Computed values

| Compound | Symmetry | System | Functional | Remark | Result |
|---|---|---|---|---|---|
| lanthanum tantalate | Cmc21 | +2.25% shear deformation between [001] and [100] | HSE06 | - | mean distance to the nearest neighbour 2.019 Å; shortest distance from O to its first shell of neighbours 1.901 Å; longest distance from O to its first shell of neighbours 2.080 Å |
| iridium monosilicide | Pm-3m | at the lattice parameters of CoSi | r2SCAN | - | mean distance to the nearest neighbour 2.393 Å; mean distance from the Ir site to its 8 nearest neighbours 2.393 Å |
| In3GaTeSe2S | P2/m | +2.25% shear strain between [100] and [010] | HSE06+D3 | - | mean distance to the nearest neighbour 2.565 Å; shortest distance from S to its first shell of neighbours 2.416 Å; longest distance from S to its first shell of neighbours 2.578 Å |
| Hf2ZrO (hafnium zirconium oxide) | Cc | (001) biaxial strain, ε∥ = +1%, ε⊥ = 0 | r2SCAN | - | mean distance to the nearest neighbour 2.260 Å; shortest distance from O to its first shell of neighbours 2.248 Å; longest distance from O to its first shell of neighbours 2.288 Å |
| CsIF6 | R-3m | - | HSE06 | doubtful: two programs disagree under PBEsol | mean distance to the nearest neighbour 2.156 Å; mean distance from the I site to its 6 nearest neighbours 1.978 Å |
| Pb2CdSnTe4 | R3m | -0.5% uniaxial strain along [0001] | HSE06 | doubtful: the cell may not be fully relaxed | mean distance to the nearest neighbour 3.151 Å; shortest distance from Cd to its first shell of neighbours 3.055 Å; longest distance from Cd to its first shell of neighbours 3.104 Å |
| ordered InAlSb0.5P2.5 | I-4m2 | at the lattice parameters of In2GaAl2P5 | r2SCAN | - | mean distance to the nearest neighbour 2.416 Å; mean distance from the Sb site to its 4 nearest neighbours 2.620 Å |
| VS | Pnma | +1.6% uniaxial strain along [100], other dimensions held | r2SCAN | - | mean distance to the nearest neighbour 2.336 Å; shortest distance from V to its first shell of neighbours 2.336 Å; longest distance from V to its first shell of neighbours 2.541 Å |
| Mg2MnN3 (magnesium manganese nitride) | P-1 | uniaxial [001] strain of -3%, laterally clamped | PBEsol | - | mean distance to the nearest neighbour 1.832 Å; shortest distance from N to its first shell of neighbours 1.676 Å; longest distance from N to its first shell of neighbours 1.805 Å |
| HfSn3Se8 | - | sheet | PBEsol | - | mean distance to the nearest neighbour 2.689 Å; height between the outermost atoms 3.214 Å; lattice constant a 3.760 Å; lattice constant b 13.22 Å; mean distance from the Hf site to its 6 nearest neighbours 2.675 Å |
| AlB2N2P | P3m1 | at the lattice parameters of GaB2N2P | r2SCAN | - | mean distance to the nearest neighbour 1.725 Å; mean distance from the Al site to its first shell of neighbours 1.863 Å |
| Ca2In | P-62m | on the lattice of Sr2In | r2SCAN | - | mean distance to the nearest neighbour 3.537 Å; mean distance from the Ca site to its first shell of neighbours 3.880 Å |